Computed values

HSE predicts that S on O's site next to Zr on Hf's site in monoclinic HfO2 in P21/c has a magnetic moment (q = +4) of 0 μB, a magnetic moment (q = +2) of 0 μB, a magnetic moment (q = 0) of 0 μB and a magnetic moment (q = -1) of 1 μB.
HSE gives a C–C defect pair (C_Si–C_Si) in quartz (silica) in P3221 (remark: C_Si–C_Si(0) may not be converged) a magnetic moment (q = 0) of 0 μB.
HSE predicts that Al on Zr's site next to Hf on Zr's site in monoclinic ZrO2 in P21/c has a magnetic moment (q = 0) of 1 μB and a magnetic moment (q = -1) of 0 μB.
HSE predicts that a C–vacancy defect pair (C_Al–Vac_O) in α-alumina in R-3c (remark: C_Al–v_O can rearrange into a lower defect) has a magnetic moment (q = +1) of 0 μB.